{"formula": "Zr impurity replacing Hf at the 180° DW on (010) in the polar o-phase (Pca2_1) of Hf0.5Zr0.5O2", "case": "with the tetragonal pattern reversed and the polar layers in register, which is locally Pbca, cations ordered in planes that alternate along c, charge 0, defect at (0, 0, 0) of the non-polar parent's cell, one defect per 53 Å² of wall", "xc": "HSE06 on r²SCAN+rVV10 geometries", "remark": "not checked against measurements", "binding energy to the wall (positive if they attract) [eV]": 0.001, "size of its energy difference between the two domains [eV]": 0.001}
{"formula": "Y impurity replacing Hf at the 180° DW on (010) in the polar o-phase (Pca2_1) of Hf0.5Zr0.5O2", "case": "with the tetragonal pattern reversed and the polar layers in register, which is locally Pbca, cations ordered in planes that alternate along c, at +1% biaxial strain across the polar axis, charge -1, defect at (0, 0, 0) of the non-polar parent's cell, one defect per 53 Å² of wall", "xc": "r²SCAN on r²SCAN+rVV10 geometries", "remark": "not checked against measurements; uncorrected for its images' field, which can attract the wall", "binding energy to the wall (positive if they attract) [eV]": 0.054, "size of its energy difference between the two domains [eV]": 0.000}
{"formula": "vacant Ga site at the (10-10)-oriented 180° domain wall in w-GaN", "case": "the zigzag inversion boundary IDB*, charge -3, one defect per 99 Å² of wall", "xc": "HSE06 on r²SCAN+rVV10 geometries", "remark": "not checked against measurements; uncorrected for its images' field, which can attract the wall", "binding energy to the wall (positive if they attract) [eV]": 0.619, "size of its energy difference between the two domains [eV]": 0.000}
{"formula": "N impurity replacing O at the 180° DW on (100) in the polar o-phase (Pca2_1) of HfO2", "case": "with the tetragonal pattern kept and the polar layers in register, charge -1, defect at (0.25, 0.25, 0.25) of the non-polar parent's cell, 4-fold O site, one defect per 51 Å² of wall", "xc": "r²SCAN on r²SCAN+rVV10 geometries", "remark": "not checked against measurements; the fixed cell favours places midway through a step; uncorrected for its images' field, which can attract the wall", "binding energy to the wall (positive if they attract) [eV]": 0.093}
{"formula": "N in place of O at the 180° domain wall on (100) in tetragonal PbTiO3", "case": "with a and b clamped to SrTiO3, charge -1, defect at (0.5, 0.5, 0) of the non-polar parent's cell, one defect per 65 Å² of wall", "xc": "r²SCAN+rVV10", "remark": "not checked against measurements; uncorrected for its images' field, which can attract the wall", "binding energy to the wall (positive if they attract) [eV]": 0.150, "size of its energy difference between the two domains [eV]": 0.001}
{"formula": "wurtzite GaN with Sc on an Ga site and O on an N site, paired, at the 180° domain wall on (21-30)", "case": "an IDB* with a kink every 2½ cells, whose step moves those kinks, charge +1, defect at (0.333, 0.667, 0) and (-0.333, 0.333, 0) of the non-polar parent's cell, one defect per 87 Å² of wall", "xc": "HSE06 on r²SCAN+rVV10 geometries", "remark": "not checked against measurements; uncorrected for its images' field, which can attract the wall", "binding energy to the wall (positive if they attract) [eV]": 0.269, "size of its energy difference between the two domains [eV]": 0.000}
{"formula": "La_Hf + V_O complex at the (010)-plane 180° domain wall in Pca2₁ orthorhombic HfO2", "case": "with the tetragonal pattern reversed and the polar layers in register, which is locally Pbca, charge +1, defect at (0, 0, 0) and (-0.25, -0.25, -0.25) of the non-polar parent's cell, 3-fold O site, one defect per 53 Å² of wall", "xc": "r²SCAN on r²SCAN+rVV10 geometries", "remark": "not checked against measurements; the defect changes its form as the wall passes; a layer can be half reversed, so the wall's places are only nominal; uncorrected for its images' field, which can attract the wall", "binding energy to the wall (positive if they attract) [eV]": -0.021}
{"formula": "Y dopant on the Al sublattice at the (21-30)-plane 180° domain wall in wurtzite AlN", "case": "an IDB* with a kink every 2½ cells, whose step moves those kinks, at +2% biaxial strain across the polar axis, charge 0, one defect per 82 Å² of wall", "xc": "r²SCAN on r²SCAN+rVV10 geometries", "remark": "not checked against measurements", "binding energy to the wall (positive if they attract) [eV]": 0.139, "size of its energy difference between the two domains [eV]": 0.000}
{"formula": "Sc in place of Al paired with Sc in place of Al at the 180° domain wall on (21-30) in wurtzite AlN", "case": "an IDB* with a kink every 2½ cells, whose step moves those kinks, charge 0, defect at (0.333, 0.667, 0) and (-0.667, -0.333, 0) of the non-polar parent's cell, one defect per 82 Å² of wall", "xc": "r²SCAN+rVV10", "remark": "not checked against measurements", "binding energy to the wall (positive if they attract) [eV]": 0.051, "size of its energy difference between the two domains [eV]": 0.000}
{"formula": "Si_Hf + V_O complex at the (010)-plane 180° domain wall in Pca2₁ orthorhombic HfO2", "case": "with the tetragonal pattern reversed and the polar layers in register, which is locally Pbca, charge 0, defect at (0, 0, 0) and (0.25, -0.25, -0.25) of the non-polar parent's cell, 3-fold O site, one defect per 53 Å² of wall", "xc": "LDA on r²SCAN+rVV10 geometries", "remark": "not checked against measurements; the defect partly reverses its neighbours", "binding energy to the wall (positive if they attract) [eV]": -0.020, "size of its energy difference between the two domains [eV]": 0.111}
{"formula": "Y_Hf–V_O defect pair at a 90° head-to-tail domain wall on the (011) plane of ferroelectric HfO2 (Pca21)", "case": "a twin that exchanges b and c, by the operation (a,c,b), charge +1, defect at (0.5, 0, 0.5) and (0.25, -0.25, 0.75) of the non-polar parent's cell, 3-fold O site, one defect per 74 Å² of wall", "xc": "r²SCAN on r²SCAN+rVV10 geometries", "remark": "not checked against measurements; the periodic cell distorts the wall's potential step; the wall slides freely from some places; uncorrected for its images' field, which can attract the wall", "binding energy to the wall (positive if they attract) [eV]": 0.907}
{"formula": "B_Al–Sc_Al defect pair at the (10-10) 180° domain wall in wurtzite AlN", "case": "the zigzag inversion boundary IDB*, charge 0, defect at (0.333, 0.667, 0) and (-0.333, 0.333, -0.5) of the non-polar parent's cell, one defect per 93 Å² of wall", "xc": "HSE06 on r²SCAN+rVV10 geometries", "remark": "not checked against measurements", "binding energy to the wall (positive if they attract) [eV]": 0.128, "size of its energy difference between the two domains [eV]": 0.082}